Ta3TiW2Pt2 (I4mm) / EAM (force field) / isotropic shear modulus μ (Hill approximation) 69.11 GPa / isotropic Young's modulus in the Voigt–Reuss–Hill (VRH) scheme 185.8 GPa / elastic constant C11 301.6 GPa / elastic constant C12 116.6 GPa / elastic constant C13 174.4 GPa / elastic constant C33 253.1 GPa
AuHgSc (P-62m, No. 189) / HSE06 hybrid DFT / mean density of states in a window of roughly ±0.2 eV centred on EF 0.550 states/eV per atom
La4PtSeS2 (Imma), Imma order with 62% unlike pairs / PET-MAD-S 1.6 (machine-learned potential) / incompressibility 74 GPa
C4H4N8 (P21/c, No. 14), under 2 GPa pressure / PBEsol+D3(BJ) (remark: doubtful) / harmonic mean of the directional hole effective masses 3.479 m0
HfPdMn (I4mm) / PET-OMat-S (machine-learned potential) (remark: not the ground state) / incompressibility 113 GPa
F6Na2W (Immm, No. 71) / r2SCAN-L / mean density of states in a window of roughly ±0.2 eV centred on EF 1.022 states/eV per atom
F2InTl (Amm2, No. 38) / DFT-LDA / conduction-band effective mass 0.37 m0
BrPPbSr (Pmm2, No. 25) / GW (G₀W₀@PBE) / computed smallest direct gap 2.000 eV / median of the optical transition energies 4.830 eV
Be2CuInTe4 (I-42m) / TASK / harmonic mean of the directional hole effective masses 0.312 m0
tantalum dioxide (I41/a, No. 88), sheared by +3% between the [110] and [001] axes / DFT (PBEsol) (remark: without LO-TO splitting) / highest-frequency Γ mode without LO–TO splitting 768 cm^-1
Pb4SSeTe2 (Fmmm, No. 69) / r2SCAN meta-GGA (remark: doubtful) / conduction-band effective mass 0.16 m0
Co2RuSi2 (R3m) / PBEsol+DMFT / largest long-lived d-shell local moment in the paramagnetic state 0.334 μ_B / largest equal-time local magnetic moment of any d shell 1.442 μ_B / quasiparticle mass renormalisation 1.484
C40H24S2 (P-1), at 1 GPa / rVV10 (remark: doubtful) / harmonic mean of the directional hole effective masses 0.857 m0
andalusite (Al2O5Si), sheared by +1.8% between the [100] and [001] axes / DFT (PBEsol) / harmonic mean of the directional hole effective masses 3.068 m0 / strain energy Es 0.847 meV/atom / σ_shear 1.409 GPa
C2Si3Sn (P3m1, No. 156), under 8 GPa pressure / r2SCAN+SOC / mean density of states in a window of roughly ±0.4 eV centred on EF 0.120 states/eV per atom
copper(I) dicyanamide (Cmcm, No. 63), sheared by +2.4% between the [001] and [100] axes / r2SCAN+D3(BJ) / threshold energy for strong absorption (10 per micrometer) 2.787 eV / reflectance at 589 nm 17.53 % / RI at 589 nm 2.441 / k (589 nm) 0.000 / RI at 193 nm 1.605 / k (193 nm) 1.154